Computed values

Crystal; Space group; Case; Functional; Remark; Result
Li8AgTa7O24; P1; -; DFT-r2SCAN; the magnetic order is undecided; magnetic moment 0.1 μB per atom
Ba5Co5O14 (barium cobalt oxide); C2, monoclinic; (100) facet; r2SCAN+U; -; adsorption energy for NH3 bound to a cationic metal or metalloid centre -0.66 eV
CaMnSnO4 (calcium manganese tin oxide); Pnma, orthorhombic; neutral oxygen vacancy; r2SCAN+U; -; total magnetic moment change ΔM upon vacancy formation 0.00 μB
Ba2Ag2Te3; R-3m; -; SCAN; -; average volume per atom 35 Å³ per atom
ErNiGe (erbium nickel germanide); Pnma, orthorhombic; -; DFT-r2SCAN; -; heat of formation -0.9 eV atom⁻¹
Rb2Hg3Se4; Ibam; -; r2SCAN+rVV10; -; minimum anti-site pair energy 1.85 eV
BaAgIn2Sn; I4mm; (110) surface; DFT-r2SCAN; -; surface energy per unit area 0.6 J m⁻²
Gd4Si3S12; P21/c; (10-2) surface; DFT-r2SCAN; perhaps lowered by a distortion; surface energy per unit area 0.5 J m⁻²
MgHf3; Pm-3m; (111) surface; DFT-r2SCAN; -; surface energy per unit area 1.8 J m⁻²
PtLa4Si5O18; P1, triclinic; -; DFT-r2SCAN; -; bulk modulus B0 82 GPa
Ba4SrZr5O15 (barium strontium zirconium oxide); R-3m, rhombohedral; -; DFT-r2SCAN; -; "modulus of elasticity in shear 99 GPa; tensile modulus 246 GPa"
Ta-Ni-Ir compound TaNi3Ir4; I4/mmm, tetragonal; -; DFT-r2SCAN; -; magnetic moment 0.2 μB per atom
BiLaOSe2; P4/nmm, tetragonal; -; DFT-HSE06; -; "theoretical direct band gap 1.03 eV; theoretical electronic band gap Eg with SOC included 0.44 eV"
PbCd7Zn8Se8S8; P1; -; DFT-r2SCAN; -; "theoretical density 5.13 g/cc; decomposition energy (negative if stable) 117 meV per atom; cohesive energy of the solid 2.80 eV atom⁻¹"
Ba24RhSn7O40 (barium rhodium tin oxide); I-4, tetragonal; -; DFT-r2SCAN; the magnetic order is undecided; "maximum magnetic moment on an individual atom 0.44 μB; spontaneous magnetization 0.01 T; energy of the lowest non-ferromagnetic order relative to the ferromagnetic state 0.0 meV per magnetic atom"
TiTe4 (titanium telluride); P4/mcc, tetragonal; (111) facet; DFT-r2SCAN; -; surface energy per unit area 0.2 J m⁻²